Simulation summary

Formula, Symmetry, Case, Method, Result
MgTiCu₄In₂, P4/mmm, "platinum substituting for copper (PtCu), substitution level 1/16", PBEsol, density of electronic states g(E) within roughly 0.4 eV on either side of the Fermi level 0.355 states/eV per atom
PdSnSe₄, C2/m, "ultrathin sheet, 1-layer slab", r²SCAN+D3(BJ), enthalpy of formation -0.3 eV/atom